Computed values

GLLB-SC run on zinc-blende MgSe (F-43m) finished: calculated smallest direct gap = 5.032 eV [experimental value: band gap 4.05 eV (zinc blende, 300 K)]
PBE run on Ni2MnGe2(001) surface (Cmcm, #63), 14.9 Å slab finished: net moment = 0.65 μB per atom
MACE-MPA-0+D3(BJ) (machine-learned potential) run on CdI2-type SnSe2, 2D slab, 1-layer finished: cleavage energy = 0.39 J/m²
PBEsol run on ilmenite-type MnNiO3 (R-3), (0001) surface, 9.1 Å film (remark: not the ground state; doubtful) finished: net moment = 0.98 μB per atom
HSE06 run on ordered Ga0.5Sc0.5N(11-20) surface (R3m, #160), 9.9 Å slab finished: ionization potential = 4.88 eV
r2SCAN run on NiCoSi2(110) surface (Pmc21, #26), 8.2 Å slab finished: density of states within about 0.2 eV of the Fermi level = 0.387 states/eV per atom
PBEsol run on Nb3CN2 (C2/m), (100) surface, 9.4 Å film finished: surface energy = 3.05 J/m²
BLYP run on GaInS3 (R3c, #161), Pb replacing Ga, substituted fraction x = 1/8 (remark: doubtful: it includes the strain energy of another functional's geometry) finished: substitution energy = 0.55 eV
MEAM (force field) run on α-Ca(110) surface, 5.8 Å slab finished: surface energy = 0.46 J/m²
PBE run on 1T-HfSe2, 2D slab, 3 layers thick finished: electron affinity = 5.06 eV
PBE run on Ni4As3Bi (Pmm2, #25) finished: volume = 15.9 Å³ per atom
vdW-DF-cx run on Hf3Sb2S3(10-10) surface (P-62m, #189), 12.5 Å slab finished: work function = 4.26 eV
LDA run on TaNbC2 (P4/mmm), (110) surface, 8.9 Å film finished: work function = 3.80 eV
WC run on A-type Sc2O3, N replacing O (6-fold site), with 5.56% nitrogen finished: net spin moment of the cell = 1 μB, largest spin moment on one atom = 0.593 μB
SevenNet-0 (machine-learned potential) run on RuB2 (Pmmn, #59), neutral native B interstitial, 24-site supercell, μ_Ru at the Ru-rich limit finished: defect formation energy = 2.29 eV
HSE06@PBE run on Ga2SeS (P-3m1), sheet, 1 layer (remark: doubtful) finished: ionization potential = 6.68 eV
HSE06@PBE run on ordered CdSe0.25Te0.75 (Pm, #6) finished: calculated band gap = 1.22 eV
r2SCAN run on fcc Li(110) surface, 7.6 Å slab finished: density of states within about 0.2 eV of the Fermi level = 0.442 states/eV per atom
PBE0@PBE run on PdK2Br4 (P4/mmm, #123) finished: calculated gap between filled and empty levels = 3.317 eV
PBE+D3(BJ) run on 2H-SnS2 (P-3m1), sheet, 3 layers finished: ionization potential = 6.67 eV [experimental value: SnS2 (P-3m1): ionisation energy 6.44 eV (single crystal, 300 K, slight surface contamination, possible band bending, XPS)]
PBE run on NbScY2O7(010) surface (Cm, #8), 9.6 Å slab finished: surface energy = 1.16 J/m²
MACE-MPA-0 (machine-learned potential) run on ordered Zr0.5Ti0.5Si2 (Amm2, #38), Sb replacing Si (site 4 of 4), substituted fraction x = 1/20 finished: substitution energy = 0.90 eV
PBE run on LuLa3O6(010) surface (Cm, #8), 5.8 Å slab (remark: doubtful: the cell's symmetry or starting geometry may have kept it from a lower structure) finished: ionization potential = 3.75 eV
LDA run on AlN, 2D slab finished: calculated band gap = 2.99 eV